Simulation summary

Task: estimate the DFT-PBEsol result for the (11-20) MgRbSbBr6 surface in P312 (7.1 Å thick film).
Answer: E_vac − E_VBM 6.8 eV

Task: estimate the DFT-r2SCAN result for a 2D sheet of antimony sulfide (Sb2S3).
Answer: E_vac − E_VBM 5.3 eV

Q: What does DFT-PBEsol give for the (110) surface of Rb2TeSe2 in Cmc21 (6.3 Å film)?
A: The E_vac − E_VBM is 3.9 eV.

Task: estimate the MGGAC result for a (100) slab of calcium palladium hydride (Ca2PdH4) in I4/mmm (7.0 Å thick film).
Answer: E_vac − E_VBM 3.3 eV

Q: What does r²SCAN+D3(BJ)-ATM give for the (11-20) Zn2Ba2O2SeTe surface in P3m1 (10.5 Å thick film)?
A: The E_vac − E_VBM is 4.3 eV.

Q: What does DFT-HSE06 give for the (110) ordered Ba0.5Ca1.5Ge surface in Pmc21 (8.6 Å thick film)?
A: The E_vac − E_VBM is 2.5 eV.

Task: estimate the DFT-r2SCAN result for the (100) surface of Be3ZnO4 in I-42m (8.0 Å film).
Answer: E_vac − E_VBM 7.0 eV

Q: What does HISS+SOC give for a neutral Te monovacancy in a sheet of SnTeS4 (supercell of 36 atoms)?
A: The E_vac − E_VBM is 6.7 eV.

Q: What does mBEEF give for the (100) SnAgBaNaSe4 surface in I-4 (11.1 Å thick film)?
A: The E_vac − E_VBM is 6.0 eV.

Task: estimate the SG4 result for a (11-20) slab of lanthanum palladium phosphide (LaPdP) in P63/mmc (8.5 Å thick film).
Answer: E_vac − E_VBM 3.2 eV

Q: What does DFT-PBEsol give for the (100) ramsdellite titania surface in Pnma (14.1 Å thick film)?
A: The E_vac − E_VBM is 8.0 eV.
As measured, TiO2 (anatase, I41/amd) has an ionisation energy of 7.3 eV (valence band maximum relative to vacuum).

Task: estimate the DFT (LDA) result for the (110) ordered Rb0.8K0.2F surface in I4/m (12.4 Å thick film).
Answer: E_vac − E_VBM 5.8 eV

Q: What does DFT-PBEsol give for a 2D sheet of Mo2SSe2Te (remark: doubtful)?
A: The E_vac − E_VBM is 5.4 eV.

Task: estimate the DFT-PBEsol result for the (110) surface of beta-cristobalite-type GeO2 in I-42d (9.0 Å film).
Answer: E_vac − E_VBM 8.1 eV

Q: What does r²SCAN+D3(BJ) give for a 2D sheet of Bi3Sb3S2Te7 in P1 (layer count 2) (remark: doubtful)?
A: The E_vac − E_VBM is 4.9 eV.

Task: estimate the TASK result for the (001) SiN2 surface in Pa-3 (8.9 Å thick film).
Answer: E_vac − E_VBM 5.9 eV

Q: What does HSE12s give for a (010) slab of rubidium copper vanadium sulfide (Rb2CuVS4) in Fddd (13.2 Å thick film)?
A: The E_vac − E_VBM is 5.0 eV.

Task: estimate the HSEsol result for a (100) slab of cesium lead fluoride (CsPb2F5) in I4/mmm (7.1 Å thick film) (remark: doubtful: the cell's symmetry or starting geometry may have kept it from a lower structure).
Answer: E_vac − E_VBM 5.3 eV

Q: What does MS1 give for a (11-20) slab of indium tin telluride (InSn2Te3) in P-3m1 (8.8 Å thick film)?
A: The E_vac − E_VBM is 4.4 eV.

Task: estimate the rMS-RPBEl result for a (100) slab of indium gallium arsenide (In2GaAs3) in Cmc21 (8.2 Å thick film).
Answer: E_vac − E_VBM 5.0 eV

Q: What does mBEEF give for the (100) ordered Mg0.75Zn0.25O surface in Imm2 (8.7 Å thick film)?
A: The E_vac − E_VBM is 5.5 eV.

Task: estimate the HISS+SOC result for a (001) slab of lanthanum diselenide (LaSe2) in P21/c (4.2 Å thick film).
Answer: E_vac − E_VBM 6.8 eV

Q: What does DFT-HSE06 give for the (101) surface of Cu2CoBr4 in I-42m (4.9 Å film)?
A: The E_vac − E_VBM is 6.6 eV.

Q: What does DFT-r2SCAN give for the (010) Hf2N2O surface in P21/m (3.4 Å thick film)?
A: The E_vac − E_VBM is 5.1 eV.